Simulation summary

compound & space group & system & functional & remark & result & experiment \\
\hline
Au₃In₂Sb & C2/m & (010) slab, 5.2-Å-thick slab & DFT (PBE) & doubtful & average DOS within approximately ±0.2 eV of the Fermi level 0.342 states/eV per atom & - \\
Au5Sn & R32 & Sb substituting for Sn, 1 in 4 & DFT (PBE) & doubtful: it includes the strain energy of another functional's geometry & substitution energy E_sub 0.38 eV & - \\
FeB-type MnB & Pnma & (001) surface, 4.1 Å film & DFT (PBEsol) & doubtful & surface energy per unit area 3.42 J m-2 & - \\
defect chalcopyrite CdAl₂Te₄ & - & neutral Al vacancy (site 1 of 2), 35 atoms per supercell, pure elements as reference & DFT (PBE) & doubtful & ΔEf 2.52 eV & - \\
zinc-blende AlN & - & - & HSE06@PBE & - & calculated electronic band gap 4.59 eV & band gap 5.34 eV (zinc blende, indirect) \\
Co2Pd & - & (110) film, about 7 Å thick ({100} on the underlying cubic axes), with Ag for the outermost Pd & DFT (PBE) & - & magnetization M 1.24 μB per atom & - \\
FeB-type YNi & - & - & revPBE & - & average DOS within approximately ±0.2 eV of the Fermi level 0.750 states/eV per atom & - \\
keatite (SiO2) & P43212 & (001) surface, 9.1 Å film & MS2 & - & CBM depth below vacuum 4.49 eV & SiO2 (amorphous): electron affinity 0.9 eV (300 K, approximate) \\